{"formula": "Ni2B", "sg": "I4/mcm", "case": "Al substituting for B, 6.25% Al", "xc": "AM05", "electronic density of states near the Fermi level (within about 0.4 eV) [states/eV per atom]": 0.666}
{"formula": "tetragonal TaRhNiZn (100)", "sg": "I-4m2", "case": "3.9 Å thick layer", "xc": "r2SCAN", "work function Φ [eV]": 4.59}
{"formula": "tetragonal TiCoNiZn (100)", "sg": "I-4m2", "case": "7.7 Å thick layer", "xc": "HSE06", "computed band gap [eV]": 0.00}
{"formula": "trigonal In4GaB3Sb8", "sg": "P3m1", "xc": "PBEsol", "formation energy from the elements [eV atom⁻¹]": 0.32}
{"formula": "Ta4AlC3 MAX phase", "case": "Au substitutional on Ta (6-fold site), 3.12% Au doping", "xc": "r2SCAN", "unit cell dimension a [Å]": 3.127, "lattice parameter c [Å]": 24.26, "mean distance between the dopant and its 6 nearest neighbours [Å]": 2.376, "volume change per atom [%]": 0.573}
{"formula": "rhombohedral KScTl2I6", "sg": "R3", "case": "neutral Cu at an interstitial site, 30-site supercell", "xc": "PBEsol", "computed maximum bandgap in the neighbourhood of the Fermi energy [eV]": 2.175, "computed ε(lowest unoccupied) − ε(highest occupied) [eV]": 0.000}
{"formula": "hexagonal Ag3Al (11-20)", "sg": "P-6m2", "case": "5.8 Å thick layer", "xc": "PET-OMat-S (machine-learned potential)", "surface energy per unit area [J m-2]": 0.86}
{"formula": "tetragonal Pd3AuZn4", "sg": "P4/mmm", "xc": "r2SCAN", "unit cell dimension a [Å]": 2.925, "lattice parameter c [Å]": 13.43}
{"formula": "Ni2SnTe2", "sg": "P63/mmc", "case": "sheet, 2 layers", "xc": "r2SCAN+D3(BJ)", "mean nearest-neighbour distance [Å]": 2.544, "distance between the outermost atomic planes [Å]": 13.21, "average layer-to-layer distance [Å]": 8.017}
{"formula": "rhombohedral WMoSi3C5", "sg": "R3m", "case": "P substitutional on C (next to 1 Mo and 3 Si), 1 out of 20", "xc": "PBEsol", "remark": "doubtful: the average over energy may be far from the value at the Fermi level itself, and can even change the other way", "electronic density of states near the Fermi level (within about 0.4 eV) [states/eV per atom]": 0.371}
{"formula": "orthorhombic Ba2Au2Sn (100)", "sg": "Immm", "case": "9.5 Å thick layer", "xc": "HSEsol", "work function Φ [eV]": 2.80}
{"formula": "tetragonal Ag4TeS5", "sg": "I4/m", "xc": "BEEF-vdW", "computed band gap [eV]": 0.00}
{"formula": "hexagonal Ti2InN", "sg": "P63/mmc", "case": "Pd substitutional on Ti, 1 out of 16", "xc": "PBEsol", "electronic density of states near the Fermi level (within about 0.4 eV) [states/eV per atom]": 0.486}
{"formula": "LaNiAl", "sg": "P21/c", "case": "Si substituting for Al, 1 in 8", "xc": "PBEsol", "substitution energy [eV]": -0.80}
{"formula": "anticotunnite magnesium silicide", "case": "Cd substitutional on Mg (13-fold site), 1 out of 32", "xc": "PBEsol", "electronic density of states near the Fermi level (within about 0.4 eV) [states/eV per atom]": 0.240}
{"formula": "orthorhombic Pt2GeBi (010)", "sg": "Pbcm", "case": "7.3 Å thick layer", "xc": "HSE06", "computed band gap [eV]": 0.00}
{"formula": "tetragonal Ca2Ag5Zn2", "sg": "P4/mmm", "xc": "r2SCAN", "unit cell dimension a [Å]": 4.312, "lattice parameter c [Å]": 9.751}
{"formula": "monoclinic Pt2Pd5 (001)", "sg": "C2/m", "case": "6.1 Å thick layer", "xc": "r2SCAN", "mean nearest-neighbour distance [Å]": 2.683, "extent of the slab's atomic coordinates along the surface normal [Å]": 4.987, "shortest nearest-neighbor distance [Å]": 2.663}
{"formula": "orthorhombic Pt8In2P", "sg": "Cmmm", "case": "Ga substitutional on In, 1 out of 6", "xc": "PBEsol", "substitution energy [eV]": -0.12}
{"formula": "orthorhombic Sc4Nb4Bi3As", "sg": "Amm2", "xc": "r2SCAN", "mean separation ⟨d⟩ between arsenic and its 9 closest neighbors [Å]": 2.885}
{"formula": "monoclinic Ba2Cu3VS6", "sg": "C2/c", "case": "Cl substitutional on S (4-fold site), 1 out of 12", "xc": "PBEsol", "substitution energy [eV]": 0.60}
{"formula": "cubic Pd7Ag", "sg": "Fm-3m", "case": "neutral Ag on the Pd site (next to 2 Ag and 10 Pd), 32-site supercell", "xc": "r2SCAN", "average outward relaxation of the first-neighbor shell around the defect [Å]": 0.011, "maximum host-atom displacement [Å]": 0.016}
{"formula": "Ti2PdSi2", "sg": "C2/m", "case": "neutral Si-on-Pd antisite, 30-atom cell", "xc": "PBEsol", "electronic density of states near the Fermi level (within about 0.4 eV) [states/eV per atom]": 0.586}
{"formula": "tetragonal Mg2RuPt9", "sg": "P4/mmm", "case": "neutral Mg vacancy, 24 atoms per supercell, pure elements as reference", "xc": "PBEsol", "defect formation energy [eV]": 3.33}
{"formula": "CsCl-type iron monoaluminide", "case": "Cu substitutional on Fe, 1 out of 16", "xc": "r2SCAN", "remark": "doubtful", "electronic density of states near the Fermi level (within about 0.4 eV) [states/eV per atom]": 0.838, "spin polarization near E_F [%]": -44.83, "net magnetic moment of the simulation cell (spin only) [Bohr magnetons]": 11.68, "maximum atom-resolved spin moment [Bohr magnetons]": 2.634}
{"formula": "KMnCl3", "sg": "P4/mbm", "case": "(100) surface, 3.4 Å film", "xc": "r2SCAN", "remark": "not the ground state", "surface energy per unit area [J m-2]": 0.26}
{"formula": "trigonal AlNbCN", "sg": "P3m1", "case": "Mo substitutional on Nb (next to 1 C and 4 N), 1 out of 12", "xc": "optPBE-vdW", "electronic density of states near the Fermi level (within about 0.4 eV) [states/eV per atom]": 0.174}
{"formula": "rhombohedral TiW6", "sg": "R-3m", "case": "Sc substitutional on Ti, 1 out of 4", "xc": "optB88-vdW", "remark": "doubtful: it includes the strain energy of another functional's geometry", "substitution energy [eV]": 0.98}
{"formula": "tetragonal TiW2Mn (100)", "sg": "P4/nmm", "case": "6.5 Å thick layer", "xc": "r2SCAN", "remark": "doubtful: a missing or small moment may come from starting with too little spin, or none", "surface energy per unit area [J m-2]": 3.20}
{"formula": "monoclinic Mg2Hg2Te3Se", "sg": "Pm", "xc": "WC", "harmonic average of the effective mass of holes over crystal directions [m0]": 0.398, "alloy formation enthalpy from the Pmn21 parent compounds MgHgTe2 and MgHgSe2 [meV/atom]": -9.555}
{"formula": "tetragonal RhNiZn2", "sg": "P4/mmm", "xc": "r2SCAN", "unit cell dimension a [Å]": 4.076, "lattice parameter c [Å]": 3.013}
{"formula": "hexagonal AuCu5 (10-10)", "sg": "P-62m", "case": "11.7 Å thick layer", "xc": "HSE06", "remark": "doubtful", "work function Φ [eV]": 4.25}